Simulation summary

Task: estimate the HSE06 result for a FrPbBi(0 1 0) slab (space group Imm2) (10.8-Å-thick slab).
Answer: mean nearest-neighbor separation 3.422 angstrom, vertical distance between the film's topmost and bottommost nuclei 10.60 angstrom and shortest interatomic distance 3.016 angstrom

Task: estimate the r2SCAN result for the (11-20) surface of MgScPd4Sn2 (space group R-3m) (9.1 Å film).
Answer: theoretical VBM–CBM gap 0.00 eV

Task: estimate the N12 result for platinum replacing copper (Pt$_\text{Cu}$) (site 3 of 3) in Y$_{2}$Cu$_{4}$SnGe$_{3}$ (space group C222) (1 in every 12 substituted) (remark: doubtful: it includes the strain energy of another functional's geometry).
Answer: energy of substitution -0.90 eV

Task: estimate the r2SCAN result for silver replacing magnesium (Ag$_\text{Mg}$) (site 1 of 3) in Mg$_{3}$Zr$_{2}$Ga$_{3}$ (space group Pmmm) (1 in every 12 substituted).
Answer: density of electronic states g(E) within roughly 0.4 eV on either side of the Fermi level 0.326 states/eV per atom